Ru solute at the Σ9(221)[1-10] STGB in fcc Ir, energetically preferred site, 0.89 nm² of boundary area per solute atom
functional: r2SCAN
shortest Ru-Ir distance from the solute: 2.66 Å
net atomic charge of the Ru solute (Bader): 0.41 e
Voronoi cell volume of the Ru solute: 14.1 Å^3